zincblende SiC, Ga_C center, net charge: +2, number of unpaired electrons: 3 / PBEsol (partly with r²SCAN force constants) + T-matrix (remark: not checked against measurements; the defect's scattering is probably a little low; a charged defect's resonance can depend on the cell's size; leaves out scattering by the defect's spin or reorientation; from a small supercell, whose images affect the defect strongly) / lowest resonant phonon-scattering frequency (sharp or broad, from the scattering phase shifts): 3.9 THz